r²SCAN run on AlGa5P2As4 (P1, no. 1) (remark: doubtful: it includes the strain energy of another functional's geometry) finished: energy of mixing ΔE_mix (reference states: Ga3PAs2 and Al3PAs2, both in space group Imm2) = 2.674 meV/atom